Calculated properties

Q: What does DFT-PBEsol give for monoclinic Rb2SrCd2S4 [No. 12]?
A: The computed bandgap is 1.68 eV.

Q: What does DFT (LDA) give for trigonal BeZn2S3 [No. 156]?
A: The computed bandgap is 2.71 eV.

Task: estimate the DFT-PBEsol result for tetragonal Ba2SrCaAu [No. 123].
Answer: computed bandgap 0.00 eV

Q: What does DFT (r2SCAN) give for orthorhombic NbAuLi [No. 67] (at 6 GPa)?
A: The computed bandgap is 0.00 eV.

Task: estimate the evGW0@PBEsol result for hexagonal BaTe [No. 194].
Answer: computed bandgap 2.38 eV

Q: What does r2SCAN+rVV10 give for monoclinic AgAuS [No. 11] (+2% biaxial strain in the (100) plane)?
A: The computed bandgap is 0.33 eV.

Q: What does hybrid DFT (HSE06) give for wurtzite GaN [P63mc] (+2.4% uniaxial strain along [1-100], other dimensions held)?
A: The computed bandgap is 2.97 eV.
As measured, unstrained GaN (wurtzite, P63mc) has a band gap of 3.39 eV (298 K).

Q: What does DFT (LDA) give for tetragonal CsKIn2Pb2 [No. 99] (+2.25% shear strain between [100] and [001])?
A: The computed bandgap is 0.00 eV.